Computed values

At the r2SCAN level, Ge1 In7 O8 Pt1 (space group F-43m) shows a volume per atom of 15.7 Å^3/atom.
According to r2SCAN+rVV10, Cd1 I4 Li2 (space group I-4) has a root mean square atomic displacement (Li, ∥ c, 298 K) of 0.207 Å, an rms thermal displacement of Li atoms normal to the c axis at 298 K of 0.209 Å, a root mean square atomic displacement (Cd, ∥ c, 298 K) of 0.184 Å, an rms thermal displacement of Cd atoms normal to the c axis at 298 K of 0.184 Å, a root mean square atomic displacement (I, ∥ c, 298 K) of 0.179 Å and an rms thermal displacement of I atoms normal to the c axis at 298 K of 0.185 Å.
At the r2SCAN level, Cl1 Ho1 O3 Te1 (space group Pnma) (at a temperature of 300 K) shows a wavenumber below which vibrational modes carry 50% of the heat current of 41 cm⁻¹ and a wavenumber below which vibrational modes carry 90% of the heat current of 165 cm⁻¹.
At the r2SCAN level, Al1 Cu1 S1 Se1 (space group I212121) shows an index of refraction for a-polarized light of 2.547, a n (E ∥ b) of 2.546 and a nc of 2.537.
At the r2SCAN level, TiAl3 (titanium trialuminide) (space group I4/mmm) shows a root mean square atomic displacement (Ti, ∥ c, 298 K) of 0.059 Å, an rms thermal displacement of Ti atoms normal to the c axis at 298 K of 0.060 Å, a root mean square atomic displacement (Al, ∥ c, 298 K) of 0.077 Å and an rms thermal displacement of Al atoms normal to the c axis at 298 K of 0.071 Å.
At the HSE06+SOC level, valence-band holes in ordered In0.5Al0.5Te (space group I4/mcm) shows a Seebeck coefficient α for a doping density of 1e+18/cm³ at room temperature of 376 uV/K, a Seebeck coefficient α for a doping density of 1e+19/cm³ at room temperature of 240 uV/K and a Seebeck coefficient α for a doping density of 1e+20/cm³ at room temperature of 83 uV/K.
According to HSE06+SOC, valence-band holes in Ag3 S8 Sc3 Ti1 (space group R-3m) has a Seebeck coefficient α for a doping density of 1e+18/cm³ at 900 K of 733 uV/K, a Seebeck coefficient α for a doping density of 1e+19/cm³ at 900 K of 535 uV/K, a Seebeck coefficient α for a doping density of 1e+20/cm³ at 900 K of 339 uV/K and a Seebeck coefficient α for a doping density of 1e+21/cm³ at 900 K of 152 uV/K.
According to r2SCAN+SOC, n-type carriers in Al2 C1 Te1 (space group I-42d) (remark: The undoped crystal's own electrons and holes change the coefficient by 10 μV/K or more up to 10¹⁸ per cm³ at 900 K, and the second set's often at heavier doping and lower temperature too. Those values hang on the gap, and on giving electrons and holes the same relaxation time. r2SCAN usually makes a gap too narrow. HSE06 gives these bands a gap of 1.26 eV) has a peak τ-scaled power factor σS²/τ at 600 K under the constraint abs(S) ≥ 100 μV K⁻¹ of 6.8 ×10¹⁰ W/(m K² s) and a peak τ-scaled power factor σS²/τ at 900 K under the constraint abs(S) ≥ 100 μV K⁻¹ of 15 ×10¹⁰ W/(m K² s).
At the r2SCAN level, Ag1 Al1 Hg2 S4 (space group I-42m) shows an elastic stiffness C11 of 79.7 GPa, an elastic stiffness C12 of 57.6 GPa, an elastic stiffness C13 of 56.8 GPa, an elastic stiffness C33 of 72.7 GPa, an elastic stiffness C44 of 22.6 GPa and an elastic stiffness C66 of 25.9 GPa.
According to r2SCAN, Cu1 Mg2 O8 P2 (space group P-1) (remark: without LO-TO splitting) has a highest Γ-point phonon frequency of 1116 cm⁻¹.
According to r2SCAN, Er1 Rh2 Si2 (space group I4/mmm) has an ωp of 4.4 eV, an RMS Fermi speed of 0.52 ×10⁶ m/s, an electron–phonon coupling-weighted log-average phonon energy ħω_log of 22 meV, a coupling-weighted RMS phonon energy of 30 meV, a λ⟨(ħω)²⟩ of 310 meV² and a phonon energy ħω where cumulative λ(ω) reaches λ/2 of 20 meV.
According to r2SCAN, La1 O6 Sb1 Ti1 (space group P312) has a specific heat capacity at constant volume cV (T = 298 K) of 0.420 J/g·K.
According to r2SCAN+rVV10 and HSE06, CuMn2InSe4 (space group I-42m) has an electronic dielectric constant of 6.50, an ε_ion of 2.50, a n of 2.55, an optical anisotropy Δn of 0.020, a below-bandgap Fresnel reflectance of 0.191 and an αe of 30.0 Å³ per formula unit.
At the r2SCAN level, Ag1 S7 Si1 Sm3 (space group P63) shows a mean longitudinal optical phonon energy of 32 meV.
According to r2SCAN+SOC, n-type carriers in Si1 Te3 Y1 (space group P-31m) (remark: The undoped crystal's own electrons and holes change the coefficient by 10 μV/K or more up to 10¹⁸ per cm³ at 900 K, and the second set's often at heavier doping and lower temperature too. Those values hang on the gap, and on giving electrons and holes the same relaxation time. r2SCAN usually makes a gap too narrow. HSE06 gives these bands a gap of 1.21 eV) has a maximum S²σ/τ at room temperature of 9.6 ×10¹⁰ W/(m K² s), a maximum S²σ/τ at 600 K of 24 ×10¹⁰ W/(m K² s) and a maximum S²σ/τ at 900 K of 36 ×10¹⁰ W/(m K² s).
According to r2SCAN+rVV10, Sn3TeSe8 (space group R-3m) (remark: may be too low, without LO-TO splitting) has a highest lattice vibrational frequency of 255 cm⁻¹.
At the r2SCAN level, ZnAs (space group P-1) (at 300 K) shows an upper cut-off frequency enclosing 50% of the integrated spectral thermal conductivity κ(ω) for 100 nm grains of 58 cm⁻¹ and an upper cut-off frequency enclosing 90% of the integrated spectral thermal conductivity κ(ω) for 100 nm grains of 146 cm⁻¹.
According to r2SCAN, V3AlC2 (space group P63/mmc) has an a-axis resistivity at room temperature of 18 μΩ·cm and a ρ (I ∥ c) at room temperature of 57 μΩ·cm.
According to r2SCAN, SrSb2O6 (strontium metaantimonate) (space group P63/mcm) has an electron–LO-phonon coupling constant αe of 2.03, an e⁻ polaron binding energy of 120 meV, an electron polaron effective mass of 0.64 m_e, a hole polaron coupling constant (Froehlich alpha) of 4.44, a polaron binding energy for holes of 278 meV and a mean longitudinal optical phonon energy of 58 meV.
According to r2SCAN, Bi5 Cu1 S8 (space group C2) has a vibrational free energy F_vib at T = 50 K of 26 meV atom⁻¹, a vibrational free energy F_vib at T = 100 K of 20 meV atom⁻¹, a vibrational free energy F_vib at T = 200 K of -5 meV atom⁻¹, a vibrational free energy F_vib at T = 298 K of -40 meV atom⁻¹, a vibrational free energy F_vib at T = 600 K of -193 meV atom⁻¹ and a vibrational free energy F_vib at T = 1000 K of -455 meV atom⁻¹.
According to r2SCAN, Ca1 Mg3 O4 (space group Pmmm) (at a temperature of 600 K) has a wavenumber below which vibrational modes carry 50% of the heat current of 112 cm⁻¹ and a wavenumber below which vibrational modes carry 90% of the heat current of 391 cm⁻¹.
According to r2SCAN, CuAu2PS4 (space group P1) has a maximum longitudinal piezoelectric stress coefficient of 0.82 C/m2, a maximum longitudinal piezoelectric strain coefficient of 14.1 pC/N, a largest shear piezoelectric strain coefficient of 19.5 pC/N, an absolute hydrostatic piezoelectric constant dh of 13.0 pC/N, a max. longitudinal piezo voltage constant g of 134 mV m/N and a largest electromechanical coupling k_t² of 9.0 %.
At the r2SCAN level, Al2 O14 P4 Sr1 (space group P-1) shows an E above hull of 0.0 meV atom⁻¹, an atomization energy per atom of 5.79 eV per atom and a ρ of 3.39 g cm⁻³.
At the r2SCAN+SOC level, Al5C3N (space group P63mc) (remark: The undoped crystal's own electrons and holes change the coefficient by 10 μV/K or more up to 10¹⁸ per cm³ at 900 K, and the second set's often at heavier doping and lower temperature too. Those values hang on the gap, and on giving electrons and holes the same relaxation time. r2SCAN usually makes a gap too narrow. HSE06 gives these bands a gap of 1.62 eV) shows an intrinsic σ/τ along the a axis at 600 K of 0.00031 ×10¹⁸ per Ω m s and an intrinsic σ/τ along the a axis at 900 K of 0.022 ×10¹⁸ per Ω m s.